Computed values

Zn-site Li adjacent to Zn-site Na in zincite (zinc oxide) (charge -1, spin 1/2, about C1 symmetry, nucleus: Zn with 4 O at 1.95 to 1.99 Å, 4.7 Å from the atom with the most spin) was studied in DFT-HSE06, where its quadrupole coupling eQVzz/h of ⁶⁷Zn equals -5.74 MHz, its field-gradient asymmetry η equals 0.50, its net spin on the atom (in its Voronoi cell) equals 0.004 electrons, its net p spin on the atom (in its PAW sphere) equals 0.002 electrons and its net d spin on the atom (in its PAW sphere) equals 0.003 electrons.

Within r2SCAN on HSE06 geometries, Al-site Ca adjacent to Al-site Zn in 2H-aluminum nitride (charge 0, spin 1, about C1 symmetry, nucleus: Zn with 4 N at 1.98 to 2.04 Å, part of the defect, 3.96 Å from the atom with the most spin) is found to have a quadrupole coupling eQVzz/h of ⁶⁷Zn of 22.1 MHz and a net spin on the atom (in its Voronoi cell) of 0.037 electrons.

Within DFT-HSE06, Zn on La's site in hexagonal La2O3 in P-3m1 (charge -2, spin 1/2, about Cs symmetry, nucleus: Zn with 3 O at 2.13 to 2.14 Å, part of the defect and with the most spin) (remark: this charge is never the stable one) is found to have a quadrupole coupling eQVzz/h of ⁶⁷Zn of 6.57 MHz, a field-gradient asymmetry η of 0.10, a net spin on the atom (in its Voronoi cell) of 0.477 electrons, a net s spin on the atom (in its PAW sphere) of 0.188 electrons, a net p spin on the atom (in its PAW sphere) of 0.052 electrons and a net d spin on the atom (in its PAW sphere) of -0.002 electrons.

Within r2SCAN on HSE06 geometries, La on Al's site next to Zn on Al's site in alpha-Al2O3 in R-3c (charge 0, spin 1/2, about C1 symmetry, nucleus: Zn with 4 O at 1.88 to 2.06 Å, part of the defect, 2.43 Å from the atom with the most spin) is found to have a quadrupole coupling eQVzz/h of ⁶⁷Zn of 25.7 MHz and a net spin on the atom (in its Voronoi cell) of 0.007 electrons.